1. ordered Hf0.5Zr0.5SSe (Pm), uniaxially strained by +2.4% along [010]: PET-OMat-S+D3(BJ) (machine-learned potential) lowest optical phonon frequency at Γ (imaginary shown as negative) 67.34 cm^-1
2. Ba2CoTaO6 (P4/mmm): SevenNet-l3i5 (machine-learned potential) lowest optical phonon frequency at Γ (imaginary shown as negative) -75.25 cm^-1
3. HfSiO4 (Cmmm), +1.5% uniaxial deformation along [001], cell otherwise fixed: PET-OMat-S (machine-learned potential) lowest optical phonon frequency at Γ (imaginary shown as negative) 148.6 cm^-1
4. Al2O3 (R-3), +2% uniaxial deformation along [0001], cell otherwise fixed: PBE+D3(BJ) lowest optical phonon frequency at Γ (imaginary shown as negative) 264.4 cm^-1, mean electronic dielectric constant ε∞ 3.151, static refractive index n(0) averaged over directions 1.775, birefringence (ne − no) -0.034; vs measured: unstrained Al2O3 (amorphous): electronic permittivity 3.2; unstrained Al2O3 (corundum, R-3c): refractive index 1.76 (average value); unstrained Al2O3 (phase not stated): size of the birefringence 0.008
5. YHF (F-43m), at 4 GPa: GGA-PBE lowest optical phonon frequency at Γ (imaginary shown as negative) 309.5 cm^-1
6. ScSbSeTe2, sheet, +2.4% biaxial strain in its plane: optB88-vdW lowest optical phonon frequency at Γ (imaginary shown as negative) 44.09 cm^-1
7. NiAl2 (P-3m1), -2.4% uniaxial deformation along [0001], cell otherwise fixed: GGA-PBEsol lowest optical phonon frequency at Γ (imaginary shown as negative) 185.4 cm^-1
8. ordered Hg0.5Zn0.5Se (P63mc): Stillinger-Weber (force field) lowest optical phonon frequency at Γ (imaginary shown as negative) 31.10 cm^-1
9. WNbSi4 (Cmme): PET-OMAD-S (machine-learned potential) lowest optical phonon frequency at Γ (imaginary shown as negative) 117.1 cm^-1
10. α-GeTe (R3m), -1.6% (0001) biaxial strain: MACE-MPA-0 (machine-learned potential) lowest optical phonon frequency at Γ (imaginary shown as negative) 120.9 cm^-1
11. ordered Hf0.5Zr0.5O2 (Pc), under biaxial strain of +1% in the (010) plane, other dimensions fixed: GGA-PBEsol lowest optical phonon frequency at Γ (imaginary shown as negative) 108.3 cm^-1, mean electronic dielectric constant ε∞ 5.108, static refractive index n(0) averaged over directions 2.260
12. Cu2O (Pn-3m), +4.5% uniaxial strain along [110]: MACE-MPA-0 (machine-learned potential) lowest optical phonon frequency at Γ (imaginary shown as negative) 48.96 cm^-1
13. LuNi2Si2 (I4/mmm), -3% biaxial strain in the (001) plane: optB88-vdW lowest optical phonon frequency at Γ (imaginary shown as negative) 97.54 cm^-1
14. ordered Mg0.2Zn0.8S (R3m): PET-OMat-S (machine-learned potential) lowest optical phonon frequency at Γ (imaginary shown as negative) 45.37 cm^-1
15. NaFeN (P63mc), -0.5% (10-10) biaxial strain: PET-OMat-S+D3(BJ) (machine-learned potential) lowest optical phonon frequency at Γ (imaginary shown as negative) 55.87 cm^-1
16. Ti5C2N3 (C2/m): PET-OMat-S (machine-learned potential) lowest optical phonon frequency at Γ (imaginary shown as negative) 232.3 cm^-1